Task: estimate the PW6B95-D3(BJ)//ωB97X-D3(BJ) result for the product complex of the gas-phase ligand exchange Nb(CH3O)5 + AlH3 → NbH(CH3O)4 + AlH2(CH3O) (singlet) (remark: not checked against measurements).
Answer: enthalpy at 298 K relative to the separated reactants -195.8 kJ/mol

Q: What does HSE06-D3(BJ)//r2SCAN+rVV10 give for the reaction O-SiH(NMe2)2* → O-SiH(NMeCH2)* + HNMe2 (hydrogen transfer between ligands; following O-H* + SiH(NMe2)3 → O-SiH(NMe2)2* + HNMe2; the grafted Si is bonded to one O of the surface) on OH-terminated α-cristobalite SiO2(101), 4.9 single SiOH/nm² (1.63 nm² cell) (remark: not checked against measurements; other bonds change too)?
A: The reaction energy (to the separated products) is 2.59 eV, the reaction energy (to the adsorbed products, before desorption) is 1.42 eV and the desorption energy of the gaseous product is 1.17 eV.

Q: What does PBEsol on r2SCAN geometries give for Na migration by the vacancy mechanism in Ta [Im-3m] (on Ta's site, paired with a vacancy of Ta) (remark: not checked against measurements)?
A: The migration barrier (in all three dimensions) is 0.87 eV, the top of the highest hop in which the guest moves (above the lowest guest-vacancy pair) is 0.17 eV and the solute-vacancy binding energy (positive if they attract) is 0.61 eV.

Task: estimate the transition-state theory on r2SCAN+rVV10 result for the reaction [C5H7O2]* + Hf(NMe2)4 → NMe2* + [C5H7O2]Hf(NMe2)3* (Hf(NMe2)4 = tetrakis(dimethylamido)hafnium) at a full inhibitor layer of acetylacetone (enol) (bound by Hacac + OH* → C5H7O2* + H2O; 2.8 per nm²), less one molecule per cell, on model of the native oxide film on cobalt, wurtzite CoO(0001) with bridging OH at a surface density of 5.7 nm⁻² (1.40 nm² cell, gas at 10 Pa) (remark: not checked against measurements; from a constrained structure, not a true saddle; the constraint may raise the top; the top lies beyond the product, and no barrier on the way was located; with estimated vibrations).
Answer: log10 of the prefactor of the reaction from the adsorbed state in s⁻¹ (250 °C) 9.9

Q: What does r2SCAN+rVV10 give for the reaction PhSH → SPh* + H* (by S-H scission; PhSH = benzenethiol) on clean Cu(111) surface (0.88 nm² cell) (remark: not checked against measurements)?
A: The reaction energy (from the separated reactants to the adsorbed products) is -2.11 eV.

Q: What does HISS give for a Re_Zr center in monoclinic zirconia [P21/c, #14] (net spin 1 μB at charge -4 and 0 μB at charge -5) (remark: one charge is never the lowest (negative U); an unsure charge correction; such values missed their lab check)?
A: The relaxation energy (charge -4, from the geometry of charge -5) is 0.84 eV, the Huang Rhys factor (charge -4, from the geometry of charge -5) is 19, the effective phonon energy (charge -4, along the -4/-5 configuration coordinate) is 35 meV, the relaxation energy (charge -5, from the geometry of charge -4) is 0.79 eV, the Huang Rhys factor (charge -5, from the geometry of charge -4) is 18 and the effective phonon energy (charge -5, along the -4/-5 configuration coordinate) is 35 meV.

Q: What does CCSD(T)//ωB97X-D3(BJ) give for gaseous V(O)Me (name: methyloxovanadium) (remark: not checked against measurements)?
A: The adiabatic ionization energy is 7.63 eV, the vertical electron affinity is 1.10 eV, the adiabatic electron affinity is 1.22 eV and the anion vertical detachment energy is 1.28 eV.

Q: What does dielectric-dependent range-separated hybrid r2SCAN give for N on S's site in free-standing monolayer WS2 (2H) under 4% biaxial tension (remark: such values missed their lab check)?
A: The transition level above valence band (+1/0) is 0.19 eV, the transition level below conduction band (+1/0) is 1.72 eV, the transition level relative to the vacuum level (+1/0) is -5.98 eV, the transition level above valence band (0/-1) is 1.09 eV, the transition level below conduction band (0/-1) is 0.81 eV and the transition level relative to the vacuum level (0/-1) is -5.07 eV.

Q: What does HSE06 on r2SCAN geometries give for Mo migration by the vacancy mechanism in ZrN [Fm-3m] (on Zr's site, paired with a vacancy of Zr) (remark: not checked against measurements; a hybrid on so coarse a k-mesh is unreliable in a metal; activation energies built on it missed their lab check)?
A: The migration barrier (in all three dimensions) is 3.93 eV and the top of the highest hop in which the guest moves (above the lowest guest-vacancy pair) is 3.93 eV.

Q: What does r2SCAN-D4//ωB97X-D3(BJ) give for the reaction SiHClI(g) + e⁻ → SiHCl⁺(g) + I⁻(g) + e⁻ (remark: not checked against measurements)?
A: The thermochemical threshold energy at 0 K is 8.14 eV.

Task: estimate the RPBE result for the Al vacancy on fcc Al(210) (in a larger cell of 180 sites, ideal cut) (remark: the same calculation in r2SCAN missed its lab check on pure metals' adatoms; this ideal face wouldn't be stable in equilibrium).
Answer: migration barrier (along [001]) 0.51 eV and migration barrier (across [001]) 0.51 eV

Q: What does harmonic transition-state theory on RPBE//rev-vdW-DF2 give for the elementary step SiBr* → Br* + Si* on the Si-terminated TaSi2(10-12) slab (remark: the saddle has no imaginary mode on a rigid slab; an earlier saddle may be higher)?
A: The log10 of the forward rate constant in s⁻¹ (200 °C) is 4.5, the log10 of the forward rate constant in s⁻¹ (300 °C) is 5.9, the log10 of the forward rate constant in s⁻¹ (400 °C) is 6.9 and the log10 of the backward rate constant in s⁻¹ (300 °C, per site at unit coverages) is 5.6.

Q: What does ωB97X-D3(BJ) give for the product complex of the gas-phase abstraction VOCl3 + H → VOCl2 + HCl (doublet)?
A: The entropy at 298 K and 1 bar relative to the separated reactants is -65.7 J/(mol K), the total Hirshfeld charge on the first reactant's atoms is -0.17 e and the net spin population on the first reactant's atoms is 0.99.

Task: estimate the transition-state theory on rev-vdW-DF2//r2SCAN+rVV10 result for H2O adsorbed on a full inhibitor layer of butylphosphonic acid (bound by BuPO3H2 + OH* → PC4H10O3* + H2O; 3.3 per nm²) on a-HfO2 (6.7 OH/nm²) (1.19 nm² cell) (remark: r2SCAN+rVV10 missed its lab check on layers' densities and losses; includes a rearrangement of the surface; one patch of a glass that a learned potential made).
Answer: Arrhenius activation energy of molecular desorption (250 °C) 0.65 eV, log10 of the rate constant of molecular desorption in s⁻¹ (150 °C) 9.4, log10 of the rate constant of molecular desorption in s⁻¹ (250 °C) 10.9, log10 of the rate constant of molecular desorption in s⁻¹ (350 °C) 11.9 and log10 of the rate constant of molecular desorption in s⁻¹ (450 °C) 12.6

Q: What does r2SCAN-D4//ωB97X-D3(BJ) give for the gas-phase dissociative ionization e⁻ + c-C4H6F2 → C4H5F2 (SMILES FC1(F)[CH]CC1) + H⁺ + 2 e⁻ (parent molecule: 1,1-difluorocyclobutane)?
A: The thermochemical threshold energy at 0 K is 17.65 eV.

Q: What does PBEsol on r2SCAN+rVV10 geometries give for a wurtzite-phase Al0.67Sc0.33N (0001) layer between two grounded Ir-terminated IrAl (001) contacts (8 cation planes thick, ordered alloy with zigzag chains of the rarer cation, CsCl-type IrAl strained to fit the film, abrupt single-domain model) (remark: the same calculation in r2SCAN+rVV10 missed its lab check; the electrode is strained by up to 5.7%; includes any change in the interface's bonding)?
A: The change in the electron barrier on polarization switching (pointing away from the electrode minus toward it) is 0.41 eV.

Task: estimate the detailed balance with unit sticking on rev-vdW-DF2 result for MoF5 adsorbed on the (110) facet of tetragonal-phase MoSi2 terminated by molybdenum and silicon (remark: this method missed its lab check on binding energies).
Answer: log10 of the desorption rate constant in s⁻¹ (200 °C) -17.8, log10 of the desorption rate constant in s⁻¹ (300 °C) -11.4 and log10 of the desorption rate constant in s⁻¹ (400 °C) -7.0

Task: estimate the PBE0-D3(BJ)//ωB97X-D3(BJ) result for the gas-phase reaction of TaF5 with Al(N(CH3)2)3 giving Ta(N(CH3)2)F4 and Al(N(CH3)2)2F by ligand exchange (remark: not checked against measurements).
Answer: reaction enthalpy at 298 K -54.6 kJ/mol

Task: estimate the r2SCAN on r2SCAN+rVV10 geometries result for a C atom (bonded to 3 H and N; C-N 1.47 Å; one of 6 alike) of intact adsorbed Ti(NMe2)4 on clean NiAl(110) surface (coverage 1.08 per nm²).
Answer: Bader charge of C (ground state) 0.29 e, Bader charge of C (with the core hole, counting its charge) -0.79 e, adsorbate's gain of Bader electrons with the core hole (which overstates the charge transfer) 0.54 and range of the initial-state C 1s shifts over the like atoms (highest less lowest) 0.15 eV

Task: estimate the PBE0-D3(BJ) result for the gas-phase reaction SnH3(CF3) → SnH2 + CHF3 (remark: not checked against measurements).
Answer: reaction enthalpy at 298 K 41.0 kJ/mol and reaction entropy at 298 K and 1 bar 149 J/(mol K)

Q: What does HSE06-D3(BJ)//r2SCAN+rVV10 give for the reaction Sn* + F* + Hhfac(g) → Sn(hfac)* + HF(g) at a top Sn atom (originally bonded to 6 F) on SnF4(001) slab (1.65 nm² cell) (remark: not checked against measurements)?
A: The reaction energy of the ligand's uptake is 0.16 eV.

Task: estimate the LDA on r2SCAN+rVV10 geometries result for substitutional O on the N site at the 180° domain wall lying in the (21-30) plane of wurtzite AlN (an IDB* with a kink every 2½ cells, whose step moves those kinks, at +2% biaxial strain across the polar axis, charge +1, one defect per 82 Å² of wall) (remark: not checked against measurements; uncorrected for its images' field, which can attract the wall).
Answer: binding energy to the wall (positive if they attract) 0.118 eV and size of its energy difference between the two domains 0.000 eV

Q: What does DD-RSH-CAM give for a Li_Ga center in CuAu-ordered GaAlAs2 [P-4m2, #115] (an ordered alloy) (remark: may be too deep)?
A: The transition level above valence band (0/-1) is 0.33 eV, the transition level below conduction band (0/-1) is 1.70 eV, the transition level above valence band (-1/-2) is 0.58 eV and the transition level below conduction band (-1/-2) is 1.45 eV.

Q: What does rev-vdW-DF2 on r2SCAN+rVV10 geometries give for the reaction P-O + NH3 → P-NH2 + H-O of one molecule with one P-O bond in Si28B6P4O75 model of BPSG with three B and two P for every 14 Si (at one 1.56 Å bond picked as typical, with the attacked P bonded to 4 O, and the leaving O to 1 P and 1 Si at an angle of 151° to the bond) (remark: the same calculation in r2SCAN+rVV10 missed its lab check on reaction energies; the glass is a bond-switching model)?
A: The reaction energy (from the free gas and the empty glass, negative if favourable) is 0.08 eV.